1. Mg(NO3)2·2H2O (space group P21/c), holes: r²SCAN+SOC (remark: The holes are so heavy that they may hop rather than move in bands, which the calculation assumes) Seebeck coefficient at 300 K (doping 1e+18 per cm³) 800 μV/K, Seebeck coefficient at 300 K (doping 1e+19 per cm³) 602 μV/K, Seebeck coefficient at 300 K (doping 1e+20 per cm³) 404 μV/K, Seebeck coefficient at 300 K (doping 1e+21 per cm³) 212 μV/K